Simulation summary

Ti(OiPr)4 adsorbed on Ru(0001), with a quarter layer of O in hcp hollows (2×2), undissociated, 0.57 molecules/nm²; r2SCAN+rVV10; net charge of the adsorbed species by Bader partitioning 0.15 e; adsorbate-induced work function change -1.06 eV
bixbyite In2O3 (Ia-3), Li on In's site, charge -2, C2 symmetry, atom: the defect's Li, with 6 O as neighbours; HSE06 at r2SCAN's lattice; highest single-atom vibrational wavenumber with all other atoms frozen 296 cm-1
five-coordinate site of α-AlF₃(01-12), ligand transfer F* + SnCl4 → Cl* + SnFCl3, which hands Cl to a top Al atom (originally bonded to 5 F), 1.92 nm² supercell; rev-vdW-DF2//r2SCAN+rVV10 (remark: not checked against measurements; the ligand ends on another atom); ΔE (separated reactants → separated products) 0.68 eV
an O vacancy near the interface of amorphous HfO2 on amorphous Al2O3, 0.5 Å into the amorphous Al2O3 from interface 2, at a site bonded to 2 Al + 1 Hf; r²SCAN (remark: one site in one model; the glass itself may hold the carrier; the same calculation in HSE06 missed its lab check); 0/-2 CTL referenced to the VBM of amorphous HfO₂ 4.13 eV
3C-SiC, Ni incorporated on the C sublattice (Ni_C), q = +2, Ni relaxed off-site to a vacancy–interstitial-like geometry, no electron–phonon scattering, defect density 1e20 cm⁻³; HSE06 (partly with r2SCAN force constants) + T-matrix and Boltzmann transport (remark: the same calculation in r2SCAN missed its lab check on dopants that give free carriers; the defect's scattering is probably a little low; may not be converged in the phonon mesh; from a small supercell, whose images affect the defect strongly); phonon thermal conductivity degradation (T = 300 K) 67 %; increase in thermal resistivity at 300 K 3.8 m K/kW
slab of Si(111) whose top-layer atoms are each capped with one H, etch step (*Si)Si(OH)3 + H2O(g) + NH3(g) → *SiH + NH3(g) + Si(OH)4(g) (H2O breaking the last Si-Si back bond, with NH3 as the proton's relay; once the site has reacted with 2 H2O), cell area 1.15 nm²; r2SCAN+rVV10 (remark: its k-points omit Γ, so the gap may be too wide); highest occupied level of the slab relative to the vacuum level before reaction -4.87 eV; E_LUMO − E_vac of the slab before reaction -3.36 eV
Ga-Nb co-doped m-ZrO₂ (P21/c), 6.25 cat% Ga and 6.25 cat% Nb, 0 GPa, Zr₂₈Ga₂Nb₂O₆₄ quasirandom supercell, single configuration; r2SCAN+rVV10 (remark: not checked against measurements); energy relative to the polar orthorhombic Pca2_1 phase -29.9 meV per formula unit
the aqueous oxidation of the Ge-Ge bond of GeH(GeH3)2-GeH3 (a cluster model of germanium) by peracetic acid, 3 further explicit waters, etchant at 1 mol/L, one-step oxidation; r2SCAN-D4/SMD//B3LYP-D4 (remark: this method missed its lab check); complexation free energy at 25 °C (reactant complex minus separated reactants) 25.3 kJ mol⁻¹; Gibbs energy of the transition state relative to the separated reactants (2 Ge-O bonds form, Ge-Ge breaks and O-O breaks, 25 °C) 90.3 kJ/mol; G(product complex) − G(separated reactants) at 25 °C -313.3 kJ mol⁻¹
hexagonal CdS (No. 186), (11-20) prismatic stacking fault, fault vector 1/2[1-101]; LDA on r2SCAN geometries (remark: not checked against measurements); fault energy per unit area 286 mJ/m²
gaseous Mo(PMe3), name: (trimethylphosphine)molybdenum; B2GP-PLYP-D3(BJ)//ωB97X-D3(BJ) (remark: a ground state's spin is unsure); spin-state splitting Eel(quintet) − Eel(septet) 0.19 eV
(2×2)-O_fcc/Ir(111) at θ_O = 0.25, surface Ir atom (bonded to 9 Ir, and to C of the adsorbate; 1.1 Å below the adsorbate-free surface's top heavy atom) beside reacted CH2 (split into CH (on Ir and O) and H (on Ir)), coverage 0.98 × 10¹⁴ cm⁻²; RPBE ΔSCF on r2SCAN+rVV10 geometries (remark: other products may be lower); Ir 4f7/2 binding energy (referenced to the Fermi level, calibrated to one measured line) 60.76 eV; EB(Ir 4f7/2) − EB(substrate Ir 4f7/2) -0.05 eV
gas-phase reaction SiH₂BrI⁻ → SiH₂Br + I⁻; ωB97M-V//ωB97X-D3(BJ) (remark: not checked against measurements); 0 K dissociation energy 1.09 eV